At the r²SCAN+rVV10 level, Sr₂TbPaP₄ (P2/m) shows a minimum Pa–P interatomic distance of 2.75 Å, a minimum Tb–P interatomic distance of 2.85 Å and a minimum Sr–P interatomic distance of 3.04 Å.
According to DFT (r2SCAN), RhPtAuIn (F4̄3m) has a minimum Pt–Au interatomic distance of 2.78 Å, a minimum Rh–Au interatomic distance of 2.78 Å and a minimum Rh–In interatomic distance of 2.78 Å.
At the r²SCAN+rVV10 level, Ba₃Nb₂S₇ (I4/mmm) shows a minimum Nb–S interatomic distance of 2.41 Å and a minimum Ba–S interatomic distance of 3.08 Å.
At the DFT (r2SCAN) level, KMg₂AlF₈ (C2/m) shows a minimum Al–F interatomic distance of 1.78 Å, a minimum Mg–F interatomic distance of 1.93 Å and a minimum K–F interatomic distance of 2.56 Å.
At the DFT (r2SCAN) level, SrCu₅Au₇ (Imm2) shows a distance between nearest copper atoms of 2.57 Å, a minimum Cu–Au interatomic distance of 2.60 Å and a minimum Sr–Au interatomic distance of 3.07 Å.
At the DFT (r2SCAN) level, Ti₂MnPt₂CuGa₂ (P4̄m2) shows a minimum Ti–Cu interatomic distance of 2.64 Å, a minimum Ti–Pt interatomic distance of 2.64 Å, a minimum Pt–Ga interatomic distance of 2.65 Å and a minimum Mn–Ga interatomic distance of 2.67 Å.
According to DFT (r2SCAN), Ca4Ni4Sn3 (Cmcm) has a minimum Ni–Sn interatomic distance of 2.53 Å, a minimum Ca–Ni interatomic distance of 2.86 Å and a minimum Ca–Sn interatomic distance of 3.07 Å.
According to DFT (r2SCAN), SbP₄O₁₂ (P2₁) has a minimum P–O interatomic distance of 1.45 Å and a minimum Sb–O interatomic distance of 2.02 Å.